Calculated properties

## near-interface H interstitial in the o-Hf0.5Zr0.5O2(100)/a-SiO2 stack, site in a-SiO2 at 1.8 Å from interface no. 1, bound to 1 O in the +1 state and to 1 Si in the -1 state
HSE06 results
remark: one site in one model; its depth differs with its charge; this method missed its lab check
(+1/-1) charge transition level above the VBM of orthorhombic Hf0.5Zr0.5O2: 4.09 eV
(+1/-1) transition level below the conduction band minimum of orthorhombic Hf0.5Zr0.5O2: 1.48 eV
thermodynamic charge-state transition energy (+1/-1) measured from the valence band top of amorphous SiO2: 4.61 eV
trap depth below the conduction band of amorphous SiO2, +1/-1 transition: 2.86 eV